Formula  Case  Functional  Energy relative to the unstrained cell [meV/atom]  Mean in-plane stress, positive in tension [N/m]
BiSbS$_3$  2D slab, isotropic in-plane strain of -1.6%  MACE-MPA-0 (machine-learned potential)  3.441  -1.270